DFT results

AM05 run on Al2InLuO6 (space group R3, No. 146) finished: V/N = 10 A^3/atom
PBE0@PBE run on Ge3Si2Sn(100) surface (space group I-4m2, No. 119), 8.1 Å film, hydrogen-capped finished: calculated electronic band gap = 2.2 eV